[WC] Cd2HgZnSe4 (space group Cm): volume = 27.5 Å³ per atom
[DFT (PBEsol)] ZnCdSn2P2As2 (space group C2): volume = 25.0 Å³ per atom